Relaxed structures from a DFT study of these cases:
- a Ga dangling bond (backed by two As and one O) with added SH near the interface of Al2O3 on cation-terminated In0.5Ga0.5As(001)
- a Ga dangling bond (backed by two As and one O) near the interface of Al2O3 on cation-terminated In0.5Ga0.5As(001)

They can include metastable forms and reference structures, such as a clean host or a free molecule. Learned potentials proposed many of the starting structures, and made any amorphous part.

A periodic cell (Al58As48Ga28H2In28O98S, charge -1, net moment 1 μB), relaxed in r2SCAN:
263
Lattice="11.849 0 0 0 11.7451 0 0.4268 0.5867 31.418" pbc="T T T"
In 0.434 0.12 0.037
Ga 9.174 3.11 0.091
O 7.903 10.656 0.119
In 11.392 6.665 0.323
In 6.122 0.209 0.397
Ga 2.578 3.447 0.669
Ga 2.937 9.209 0.887
Ga 8.943 9.315 0.887
As 4.283 4.99 1.618
As 7.686 1.858 1.688
As 10.233 4.751 1.686
As 7.469 7.555 1.774
As 1.519 1.654 1.948
As 1.507 7.555 1.871
As 10.532 10.826 1.904
As 4.46 10.691 2.001
In 5.888 3.383 2.99
Ga 9.003 0.414 3.248
In 11.804 3.283 3.23
Ga 8.834 6.158 3.24
Ga 2.976 6.158 3.312
In 5.988 9.038 3.328
Ga 3.012 0.374 3.402
In 0.056 9.188 3.353
As 4.455 1.883 4.69
As 1.609 4.683 4.742
As 7.493 4.676 4.691
As 10.27 7.629 4.703
As 7.618 10.61 4.682
As 10.259 1.864 4.795
As 4.306 7.665 4.782
As 1.687 10.593 4.831
In 6.005 0.333 6.137
In 11.889 0.354 6.194
Ga 3.03 3.257 6.176
Ga 8.868 3.281 6.214
In 5.957 6.184 6.172
In 11.88 6.193 6.184
Ga 8.937 9.128 6.158
Ga 3.017 9.133 6.276
As 7.566 7.667 7.641
As 10.299 10.59 7.644
As 1.669 1.799 7.662
As 7.558 1.778 7.689
As 4.374 4.719 7.664
As 10.277 4.729 7.663
As 1.633 7.647 7.687
As 4.412 10.625 7.666
Ga 3.027 0.324 9.116
Ga 8.948 0.305 9.114
In 5.97 3.262 9.137
In 11.895 3.256 9.112
Ga 3.014 6.177 9.111
Ga 8.934 6.206 9.104
In 5.981 9.13 9.123
In 11.878 9.126 9.125
As 4.382 1.786 10.6
As 10.323 1.761 10.594
As 1.638 4.742 10.583
As 7.591 4.742 10.589
As 4.396 7.618 10.583
As 10.31 7.63 10.603
As 1.641 10.598 10.572
As 7.596 10.577 10.595
In 6.032 0.346 12.041
Ga 3.005 3.272 12.012
Ga 8.973 3.272 12.022
Ga 2.986 9.081 11.977
Ga 8.94 9.084 12.047
In 11.913 0.297 12.087
In 6.018 6.195 12.092
In 11.916 6.186 12.099
As 4.382 10.539 13.365
As 1.64 1.856 13.498
As 7.621 1.85 13.504
As 4.393 4.695 13.5
As 10.298 10.523 13.516
As 10.346 4.676 13.564
As 7.639 7.626 13.596
As 1.653 7.683 13.563
Ga 3.063 0.306 14.747
Ga 8.984 0.335 14.901
Ga 3.04 6.16 14.94
In 5.975 9.179 14.903
In 5.957 3.232 15.008
In 11.926 3.254 15.116
Ga 9.006 6.1 15.073
In 11.797 9.027 15.074
As 1.607 10.73 16.21
As 4.504 1.491 16.323
As 7.465 10.792 16.313
As 4.496 7.594 16.382
As 10.375 1.612 16.504
As 7.637 4.57 16.53
As 1.771 4.741 16.495
As 10.38 7.462 16.688
Ga 2.902 9.084 17.404
Ga 8.767 9.14 17.498
Ga 3.082 2.933 17.611
In 6.417 6.478 17.789
In 0.432 0.504 18.022
Ga 8.889 2.857 17.999
O 1.54 8.024 18.152
In 6.104 0.417 18.272
In 0.497 6.213 18.31
O 7.388 8.191 18.388
O 1.644 2.137 18.57
O 7.89 1.507 18.908
O 4.361 3.346 18.922
H 9.648 3.756 19.012
O 2.834 10.042 19.09
O 8.777 10.182 19.126
O 3.408 6.037 19.502
O 4.355 0.711 19.574
Al 1.384 9.004 19.592
O 5.751 10.261 19.679
O 0.773 4.634 19.754
Al 4.616 4.849 19.771
O 6.103 5.846 19.78
Al 7.248 9.318 19.765
O 11.529 9.338 19.835
O 11.708 11.762 19.955
Al 1.19 2.964 20.059
Al 10.232 10.649 20.127
Al 4.072 10.799 20.14
O 11.827 6.961 20.463
Al 4.415 2.255 20.551
Al 8.07 1.469 20.726
O 11.505 2.504 20.792
O 6.323 2.194 20.867
O 2.303 8.327 20.947
Al 3.147 6.825 20.989
O 9.629 0.49 21.106
O 2.644 2.936 21.073
Al 0.514 5.517 21.24
O 7.242 8.214 21.189
O 4.808 4.021 21.349
Al 11.048 8.342 21.334
Al 6.245 6.718 21.353
O 9.631 9.547 21.415
O 8.617 3.093 21.475
Al 11.468 0.855 21.639
O 3.24 10.614 21.799
Al 10.344 3.286 21.924
Al 6.756 3.679 21.88
O 7.395 11.903 21.874
O 2.176 5.667 21.981
O 4.601 6.942 21.978
O 4.358 1.196 22.133
O 11.019 4.904 22.22
O 6.984 5.427 22.327
O 1.303 0.917 22.363
Al 3.116 4.079 22.424
O 9.947 7.383 22.463
Al 8.54 8.541 22.489
O 0.379 9.043 22.519
Al 2.197 9.248 22.477
Al 6.04 1.076 22.564
Al 9.023 11.465 22.79
Al 2.931 12.114 22.792
O 10.905 11.424 23.029
O 11.062 2.287 23.209
O 6.573 2.68 23.324
Al 10.344 6.02 23.483
O 1.649 3.737 23.591
O 2.919 8.091 23.637
O 4.207 4.755 23.666
O 8.583 9.941 23.668
Al 1.111 2.041 23.781
Al 3.839 6.552 23.798
O 7.652 7.649 23.81
Al 11.842 10.204 23.826
O 8.874 1.152 23.917
Al 7.364 5.943 24.01
O 1.823 10.313 24.077
O 9.02 5.124 24.192
O 2.855 1.291 24.323
O 6.218 12.175 24.31
O 11.81 6.335 24.443
Al 7.365 1.755 24.576
Al 1.239 5.08 24.737
O 5.302 6.771 24.75
Al 10.365 1.632 24.862
Al 8.209 8.893 25.091
Al 2.439 8.967 25.11
O 12.141 1.39 25.193
Al 5.089 4.686 25.223
O 6.863 4.767 25.22
O 11.052 9.509 25.233
O 2.686 5.913 25.256
O 6.385 9.485 25.354
O 9.514 7.505 25.54
O 10.304 3.313 25.746
Al 8.605 4.098 25.675
Al 11.45 7.733 25.717
Al 6.104 11.173 25.768
Al 3.763 1.445 25.856
O 4.671 3.034 25.89
Al 5.422 8.12 25.91
O 7.877 2.485 26.044
O 1.284 8.283 26.219
O 3.761 8.726 26.227
O 9.795 12.184 26.218
O 1.091 4.264 26.307
O 4.589 11.719 26.435
O 8.619 9.646 26.686
Al 10.313 10.459 26.7
Al 0.778 0.997 26.81
O 4.592 5.333 26.917
Al 2.676 5.068 27.037
O 2.433 1.447 27.066
Al 11.47 3.63 27.085
O 11.186 6.541 27.073
Al 9.42 6.617 27.064
O 6.608 7.441 27.081
O 12.13 11.125 27.051
O 6.985 11.978 27.113
O 8.81 4.986 27.216
Al 8.504 1.185 27.31
Al 2.634 8.059 27.614
Al 4.939 3.605 27.684
O 11.601 2.025 27.833
O 1.951 6.412 27.993
Al 7.635 8.805 28.033
Al 5.662 6.285 28.146
O 3.186 3.754 28.194
O 10.835 9.417 28.216
O 4.951 1.967 28.251
Al 5.465 11.978 28.29
O 6.366 4.536 28.425
O 4.196 7.522 28.414
O 6.035 9.692 28.417
O 8.937 2.569 28.466
Al 12.14 6.178 28.488
O 8.886 7.436 28.462
Al 12.225 10.387 28.623
Al 3.135 1.896 28.683
Al 8.122 4.124 28.665
O 11.825 4.45 28.692
O 1.971 9.487 28.703
O 9.269 11.964 28.758
O 3.756 11.837 29.095
Al 10.545 1.41 29.175
Al 5.211 8.526 29.449
Al 9.988 8.457 29.475
O 8.418 9.47 29.522
O 6.227 7.083 29.734
O 11.449 7.17 29.709
O 11.752 11.75 29.699
Al 3.042 10.442 29.768
Al 8.106 11.142 29.796
O 6.557 12.008 29.775
O 1.795 2.074 29.88
Al 0.732 3.487 30.024
O 8.554 4.651 30.299
O 10.971 2.619 30.562
O 4.186 9.349 30.602
H 4.043 1.662 30.9
S 4.757 2.786 31.099
O 1.544 4.604 31.095
O 10.423 8.829 31.196
O 2.176 10.821 31.248
In 7.077 6.114 31.405

A periodic cell (Al58As48Ga28H2In28O98S, charge -2), relaxed in r2SCAN:
263
Lattice="11.849 0 0 0 11.7451 0 0.4268 0.5867 31.418" pbc="T T T"
In 0.419 0.114 0.043
Ga 9.205 3.099 0.07
O 7.907 10.664 0.116
In 11.363 6.668 0.347
In 6.119 0.218 0.383
Ga 2.549 3.509 0.709
Ga 2.933 9.208 0.903
Ga 8.904 9.3 0.921
As 4.174 5.115 1.642
As 7.674 1.887 1.67
As 10.194 4.761 1.701
As 7.382 7.582 1.763
As 1.493 1.678 1.948
As 1.458 7.592 1.9
As 10.499 10.842 1.899
As 4.45 10.713 2.007
In 5.866 3.491 2.873
Ga 8.963 0.431 3.238
In 11.775 3.307 3.236
Ga 8.773 6.218 3.22
In 5.989 9.07 3.349
Ga 3.002 0.415 3.398
Ga 2.865 6.156 3.362
In 11.873 9.236 3.364
As 4.45 1.957 4.651
As 7.457 4.707 4.673
As 10.232 7.67 4.706
As 7.583 10.657 4.719
As 10.222 1.883 4.792
As 1.529 4.697 4.812
As 4.258 7.699 4.777
As 1.673 10.633 4.837
In 5.963 0.401 6.126
In 5.918 6.216 6.148
In 11.863 0.388 6.187
Ga 3.012 3.278 6.173
Ga 8.831 3.311 6.198
In 11.817 6.239 6.211
Ga 8.905 9.163 6.164
Ga 2.998 9.163 6.278
As 7.534 7.687 7.642
As 1.649 1.822 7.669
As 7.531 1.814 7.698
As 4.352 4.749 7.667
As 10.228 4.755 7.678
As 1.606 7.679 7.697
As 10.279 10.621 7.652
As 4.389 10.669 7.668
Ga 8.926 0.337 9.11
Ga 3.002 0.35 9.12
In 5.949 3.299 9.139
In 11.872 3.288 9.101
Ga 2.991 6.206 9.107
Ga 8.892 6.23 9.114
In 5.959 9.165 9.111
In 11.856 9.158 9.13
As 4.363 1.814 10.605
As 10.305 1.791 10.596
As 1.619 4.766 10.585
As 7.565 4.766 10.613
As 4.378 7.649 10.582
As 10.286 7.656 10.607
As 1.622 10.622 10.586
As 7.579 10.601 10.596
In 6.016 0.371 12.035
Ga 2.987 3.296 12.012
Ga 8.958 3.295 12.026
Ga 2.97 9.103 11.979
Ga 8.922 9.109 12.048
In 11.893 0.325 12.087
In 5.994 6.229 12.096
In 11.896 6.211 12.094
As 4.371 10.561 13.367
As 1.627 1.876 13.503
As 7.61 1.867 13.509
As 4.377 4.718 13.505
As 10.284 10.545 13.522
As 10.335 4.698 13.57
As 7.626 7.647 13.604
As 1.64 7.7 13.567
Ga 3.051 0.325 14.748
Ga 8.974 0.356 14.907
Ga 3.025 6.177 14.945
In 5.964 9.202 14.904
In 5.945 3.252 15.004
In 11.918 3.276 15.117
Ga 8.995 6.119 15.076
In 11.785 9.046 15.072
As 1.6 10.743 16.215
As 4.502 1.504 16.321
As 7.462 10.803 16.321
As 4.489 7.612 16.383
As 10.372 1.632 16.509
As 7.627 4.583 16.533
As 1.766 4.753 16.504
As 10.376 7.475 16.692
Ga 2.896 9.096 17.405
Ga 8.765 9.149 17.502
Ga 3.083 2.942 17.611
In 6.406 6.491 17.789
In 0.426 0.515 18.026
Ga 8.887 2.875 18.002
O 1.542 8.028 18.159
In 6.107 0.428 18.272
In 0.49 6.22 18.318
O 7.386 8.198 18.392
O 1.648 2.141 18.572
O 7.903 1.511 18.906
O 4.366 3.345 18.923
H 9.641 3.78 19.014
O 2.836 10.045 19.096
O 8.782 10.183 19.134
O 3.42 6.035 19.506
O 4.358 0.708 19.571
Al 1.392 9.005 19.6
O 5.753 10.257 19.691
O 0.783 4.634 19.76
Al 4.626 4.846 19.774
O 6.111 5.845 19.78
Al 7.253 9.32 19.774
O 11.536 9.334 19.844
O 11.719 11.758 19.959
Al 1.198 2.964 20.062
Al 10.242 10.646 20.134
Al 4.078 10.797 20.145
O 11.834 6.956 20.469
Al 4.422 2.251 20.551
Al 8.083 1.46 20.724
O 11.512 2.501 20.789
O 6.332 2.184 20.861
Al 3.158 6.821 20.995
O 2.312 8.322 20.951
O 9.641 0.483 21.107
O 2.653 2.932 21.075
Al 0.524 5.513 21.247
O 7.252 8.208 21.191
O 4.82 4.011 21.348
Al 11.057 8.339 21.342
Al 6.255 6.711 21.356
O 9.638 9.543 21.421
O 8.627 3.084 21.474
Al 11.478 0.854 21.649
O 3.251 10.605 21.805
Al 10.354 3.281 21.928
Al 6.765 3.667 21.879
O 7.405 11.886 21.86
O 2.187 5.661 21.984
O 4.612 6.936 21.981
O 4.367 1.183 22.126
O 11.031 4.898 22.225
O 6.993 5.415 22.321
O 1.318 0.908 22.363
Al 3.124 4.072 22.43
O 9.959 7.376 22.465
Al 8.549 8.529 22.493
O 0.39 9.034 22.525
Al 2.207 9.239 22.485
Al 6.051 1.059 22.555
Al 9.035 11.444 22.786
Al 2.944 12.105 22.797
O 10.918 11.408 23.028
O 11.077 2.266 23.2
O 6.584 2.66 23.316
Al 10.356 6.017 23.494
O 1.659 3.728 23.591
O 2.929 8.08 23.641
O 4.219 4.744 23.666
O 8.589 9.925 23.671
Al 1.13 2.028 23.787
Al 3.847 6.539 23.809
O 7.662 7.629 23.806
Al 11.853 10.193 23.837
O 8.886 1.135 23.903
Al 7.376 5.925 24.006
O 1.835 10.303 24.081
O 9.031 5.1 24.171
O 2.871 1.288 24.323
O 6.231 12.15 24.292
O 11.829 6.321 24.446
Al 7.375 1.731 24.567
Al 1.255 5.066 24.748
O 5.312 6.754 24.755
Al 10.38 1.605 24.857
Al 8.215 8.871 25.095
Al 2.453 8.958 25.118
O 12.157 1.359 25.186
Al 5.101 4.677 25.231
O 6.877 4.745 25.208
O 11.062 9.489 25.236
O 2.703 5.898 25.262
O 6.391 9.463 25.343
O 9.534 7.476 25.526
O 10.327 3.288 25.726
Al 8.625 4.072 25.653
Al 11.468 7.718 25.726
Al 6.107 11.15 25.753
Al 3.778 1.435 25.864
O 4.688 3.021 25.886
Al 5.43 8.103 25.921
O 7.895 2.462 26.027
O 1.298 8.268 26.222
O 3.772 8.711 26.23
O 9.806 12.151 26.198
O 1.11 4.241 26.307
O 4.592 11.694 26.41
O 8.626 9.617 26.686
Al 10.318 10.434 26.712
Al 0.797 0.972 26.809
O 4.615 5.316 26.928
O 2.448 1.432 27.069
Al 11.483 3.607 27.082
Al 2.694 5.048 27.056
O 11.204 6.531 27.081
Al 9.438 6.6 27.061
O 6.628 7.423 27.069
O 12.142 11.101 27.05
O 6.993 11.952 27.09
O 8.841 4.964 27.179
Al 8.517 1.145 27.292
Al 2.647 8.041 27.625
Al 4.967 3.582 27.69
O 11.615 2 27.819
O 1.957 6.393 27.998
Al 7.633 8.776 28.045
O 4.969 1.934 28.234
O 3.213 3.732 28.197
Al 5.695 6.27 28.159
O 10.841 9.397 28.221
Al 5.479 11.937 28.29
O 8.972 2.52 28.419
O 6.411 4.502 28.413
O 4.205 7.508 28.414
O 6.026 9.678 28.413
Al 12.146 6.161 28.509
O 8.898 7.421 28.452
Al 8.181 4.087 28.627
Al 12.234 10.364 28.627
Al 3.16 1.871 28.696
O 11.84 4.427 28.683
O 1.981 9.468 28.708
O 9.286 11.923 28.737
O 3.771 11.809 29.085
Al 10.555 1.384 29.161
Al 9.984 8.44 29.487
Al 5.222 8.499 29.468
O 8.415 9.454 29.52
O 6.257 7.074 29.715
O 11.459 7.168 29.721
O 11.76 11.728 29.692
Al 3.052 10.425 29.776
Al 8.121 11.127 29.799
O 6.575 11.998 29.76
O 1.806 2.052 29.873
Al 0.742 3.462 30.022
O 8.754 4.619 30.181
O 11 2.573 30.558
O 4.188 9.33 30.614
H 3.942 1.689 31.043
S 4.714 2.788 31.116
O 1.524 4.603 31.083
O 10.393 8.819 31.212
O 2.183 10.825 31.247
In 7.098 5.923 31.389

A periodic cell (Al58As48Ga28H2In28O98S), relaxed in HSE06:
263
Lattice="11.849 0 0 0 11.7451 0 0.4268 0.5867 31.418" pbc="T T T"
In 0.493 0.118 0.043
In 6.564 5.677 0.021
Ga 9.089 3.113 0.092
O 7.836 10.617 0.133
In 11.382 6.649 0.294
In 6.026 0.159 0.377
Ga 2.581 3.428 0.6
Ga 8.94 9.312 0.834
Ga 2.928 9.186 0.852
As 4.392 4.852 1.596
As 7.639 1.788 1.653
As 10.246 4.718 1.661
As 1.524 7.508 1.831
As 7.529 7.481 1.781
As 1.565 1.645 1.941
As 10.552 10.791 1.875
As 4.445 10.637 2.012
In 5.934 3.267 3.07
Ga 9.015 0.376 3.217
In 11.819 3.248 3.211
Ga 3.064 6.158 3.249
Ga 8.887 6.076 3.263
In 5.986 8.983 3.306
In 0.069 9.139 3.33
Ga 3.016 0.331 3.419
As 7.637 10.55 4.635
As 4.466 1.814 4.719
As 7.51 4.635 4.705
As 1.671 4.657 4.66
As 10.3 7.585 4.69
As 10.273 1.827 4.765
As 4.34 7.623 4.779
As 1.675 10.552 4.82
In 6.038 0.261 6.137
In 0.087 6.147 6.147
Ga 8.957 9.087 6.147
In 11.891 0.322 6.189
Ga 3.041 3.231 6.168
Ga 8.898 3.238 6.218
In 5.979 6.144 6.189
Ga 3.023 9.101 6.266
As 1.67 1.772 7.643
As 10.321 4.697 7.634
As 7.58 7.64 7.631
As 10.31 10.556 7.631
As 7.574 1.735 7.671
As 4.388 4.684 7.657
As 1.645 7.611 7.671
As 4.429 10.58 7.656
Ga 3.039 0.297 9.102
Ga 8.961 0.27 9.116
In 5.985 3.22 9.127
In 11.91 3.225 9.116
Ga 3.029 6.148 9.113
Ga 8.965 6.175 9.087
In 5.994 9.094 9.129
In 11.891 9.094 9.115
As 10.337 1.732 10.586
As 4.395 1.755 10.587
As 1.645 4.716 10.578
As 7.603 4.713 10.561
As 4.412 7.589 10.581
As 10.328 7.603 10.592
As 1.648 10.573 10.555
As 7.599 10.551 10.59
In 6.038 0.32 12.042
Ga 3.017 3.245 12.01
Ga 8.979 3.247 12.015
Ga 2.996 9.06 11.975
Ga 8.95 9.057 12.043
In 11.928 0.273 12.083
In 6.037 6.162 12.083
In 11.929 6.165 12.098
As 4.39 10.523 13.366
As 1.645 1.833 13.496
As 7.619 1.83 13.497
As 4.408 4.672 13.492
As 10.31 10.504 13.505
As 10.354 4.659 13.55
As 7.64 7.604 13.587
As 1.657 7.666 13.557
Ga 3.07 0.289 14.76
Ga 8.987 0.312 14.896
Ga 3.051 6.14 14.937
In 5.983 9.161 14.9
In 5.963 3.215 15.01
In 11.928 3.242 15.105
Ga 9.015 6.084 15.069
In 11.806 9.02 15.069
As 1.604 10.72 16.222
As 4.51 1.486 16.335
As 7.461 10.775 16.313
As 4.503 7.58 16.377
As 10.372 1.61 16.49
As 7.636 4.563 16.525
As 1.766 4.726 16.49
As 10.392 7.452 16.676
Ga 2.906 9.069 17.413
Ga 8.768 9.121 17.499
Ga 3.077 2.925 17.629
In 6.418 6.466 17.794
In 0.42 0.515 18.012
Ga 8.875 2.84 18.002
O 1.54 8.017 18.161
In 6.103 0.405 18.28
In 0.505 6.208 18.306
O 7.386 8.177 18.386
O 1.63 2.138 18.58
O 7.869 1.501 18.919
O 4.35 3.345 18.937
H 9.64 3.738 19.015
O 2.85 10.028 19.092
O 8.78 10.165 19.12
O 3.395 6.03 19.511
O 4.369 0.711 19.591
Al 1.389 9.001 19.596
O 5.761 10.268 19.677
O 0.747 4.632 19.754
Al 4.601 4.846 19.785
O 6.086 5.845 19.778
Al 7.249 9.308 19.759
O 11.544 9.349 19.849
O 11.682 11.773 19.933
Al 1.182 2.967 20.069
Al 10.227 10.642 20.128
Al 4.076 10.801 20.147
O 11.819 6.962 20.457
Al 4.413 2.259 20.567
Al 8.062 1.477 20.739
O 11.505 2.503 20.821
O 6.318 2.206 20.886
Al 3.132 6.823 20.992
O 2.303 8.331 20.952
O 9.62 0.487 21.11
O 2.635 2.943 21.081
Al 0.495 5.519 21.238
O 7.234 8.211 21.186
Al 6.235 6.716 21.349
Al 11.05 8.342 21.335
O 4.799 4.023 21.361
O 9.629 9.53 21.401
O 8.616 3.096 21.486
Al 11.468 0.844 21.624
O 3.23 10.631 21.8
Al 10.34 3.283 21.945
Al 6.754 3.686 21.891
O 7.397 11.932 21.902
O 2.156 5.67 21.98
O 4.59 6.945 21.973
O 4.352 1.207 22.156
O 11.006 4.908 22.227
O 6.98 5.435 22.33
O 1.29 0.929 22.38
Al 3.099 4.09 22.426
O 9.944 7.386 22.469
Al 8.538 8.543 22.482
O 0.378 9.042 22.523
Al 2.193 9.26 22.472
Al 6.037 1.098 22.582
Al 9.026 11.487 22.797
Al 2.92 12.127 22.807
O 10.91 11.429 23.011
O 11.052 2.32 23.255
O 6.581 2.695 23.338
Al 10.335 6.025 23.488
O 1.646 3.747 23.605
O 2.915 8.104 23.63
O 4.19 4.782 23.658
O 8.588 9.95 23.652
Al 1.085 2.057 23.791
Al 3.833 6.571 23.783
O 7.645 7.666 23.815
Al 11.841 10.211 23.813
O 8.892 1.153 23.947
Al 7.361 5.96 24.01
O 1.817 10.318 24.07
O 9.01 5.152 24.226
O 6.228 12.197 24.33
O 2.833 1.287 24.35
O 11.796 6.345 24.453
Al 7.383 1.767 24.578
Al 1.232 5.095 24.738
O 5.286 6.795 24.747
Al 10.353 1.682 24.91
Al 8.211 8.921 25.079
Al 2.429 8.972 25.097
O 12.13 1.458 25.237
Al 5.065 4.725 25.21
O 6.84 4.798 25.227
O 11.055 9.542 25.235
O 2.675 5.928 25.256
O 6.389 9.515 25.368
O 9.506 7.544 25.546
Al 8.573 4.137 25.715
Al 11.435 7.756 25.709
O 10.276 3.361 25.804
Al 6.119 11.207 25.788
Al 3.741 1.473 25.881
O 4.624 3.079 25.886
Al 5.419 8.147 25.896
O 7.868 2.515 26.041
O 1.275 8.301 26.214
O 3.752 8.745 26.217
O 9.787 0.496 26.278
O 1.081 4.295 26.321
O 4.607 11.764 26.457
O 8.626 9.684 26.671
Al 10.316 10.503 26.686
Al 0.787 1.048 26.84
O 4.568 5.367 26.904
Al 2.66 5.093 27.033
O 2.439 1.488 27.121
Al 11.467 3.659 27.103
O 11.161 6.565 27.069
Al 9.397 6.655 27.061
O 6.584 7.471 27.095
O 12.131 11.175 27.056
O 6.997 12.012 27.14
O 8.731 5.052 27.255
Al 8.484 1.274 27.36
Al 2.625 8.084 27.593
Al 4.895 3.645 27.65
O 11.586 2.061 27.872
O 1.945 6.442 27.988
Al 7.642 8.855 28.012
Al 5.61 6.326 28.134
O 4.967 2.022 28.239
O 3.179 3.8 28.227
O 10.842 9.457 28.204
Al 5.459 12.038 28.274
O 4.182 7.552 28.412
O 6.053 9.713 28.417
O 8.774 2.67 28.519
O 6.269 4.595 28.486
Al 12.135 6.208 28.464
O 8.874 7.476 28.465
Al 0.392 10.407 28.605
Al 8.02 4.222 28.715
O 11.806 4.489 28.703
O 1.982 9.518 28.686
Al 3.164 1.932 28.764
O 9.262 12.069 28.829
O 3.768 11.869 29.09
Al 10.617 1.383 29.229
Al 9.994 8.492 29.448
Al 5.207 8.564 29.419
O 8.443 9.526 29.493
O 11.456 7.196 29.692
Al 3.058 10.472 29.743
O 11.776 11.746 29.722
O 6.188 7.107 29.756
Al 8.091 11.183 29.795
O 6.539 12.031 29.772
O 1.739 2.094 29.894
Al 0.694 3.515 30.029
H 5.424 3.502 30.409
O 8.313 4.745 30.442
O 10.912 2.67 30.561
O 4.194 9.373 30.581
S 4.59 2.633 31.002
O 1.531 4.616 31.101
O 10.411 8.809 31.181
O 2.186 10.814 31.229
